r²SCAN predicts that Ba3Ag2In9 (No. 71) has a spectral width of the hyperbolic regime of 0.00 eV and an average imaginary part of the interband relative permittivity (800–2500 nm) of 42. r²SCAN gives Ba2Au4In2Ga (No. 139) a spectral width of the hyperbolic regime of 0.00 eV and an average imaginary part of the interband relative permittivity (800–2500 nm) of 32. r²SCAN predicts that Rh3PdSn2 (No. 65) has a spectral width of the hyperbolic regime of 0.00 eV and an average imaginary part of the interband relative permittivity (800–2500 nm) of 37. r²SCAN predicts that Mg2TiPd3 (No. 65) has a spectral width of the hyperbolic regime of 0.00 eV and an average imaginary part of the interband relative permittivity (800–2500 nm) of 31. r²SCAN predicts that Mg3RhCu2 (No. 123) has a spectral width of the hyperbolic regime of 0.00 eV and an average imaginary part of the interband relative permittivity (800–2500 nm) of 42. r²SCAN gives Sc2MgIn5 (Amm2) a spectral width of the hyperbolic regime of 0.00 eV and an average imaginary part of the interband relative permittivity (800–2500 nm) of 52. r²SCAN gives Mg2Pd2Bi (No. 127) a spectral width of the hyperbolic regime of 0.00 eV and an average imaginary part of the interband relative permittivity (800–2500 nm) of 44. r²SCAN predicts that SrMg5Ni2 (No. 71) has a spectral width of the hyperbolic regime of 0.00 eV and an average imaginary part of the interband relative permittivity (800–2500 nm) of 35. r²SCAN predicts that Y4AuS3 (No. 65) has a spectral width of the hyperbolic regime of 0.00 eV and an average imaginary part of the interband relative permittivity (800–2500 nm) of 24. r²SCAN predicts that Zr2NiZn6 (P-3m1) has a spectral width of the hyperbolic regime of 0.00 eV and an average imaginary part of the interband relative permittivity (800–2500 nm) of 50. r²SCAN predicts that MoNi6Zn (No. 25) has a spectral width of the hyperbolic regime of 0.00 eV and an average imaginary part of the interband relative permittivity (800–2500 nm) of 68. r²SCAN gives Ca2Pt3Al4Si (P-4m2) a spectral width of the hyperbolic regime of 0.00 eV and an average imaginary part of the interband relative permittivity (800–2500 nm) of 37.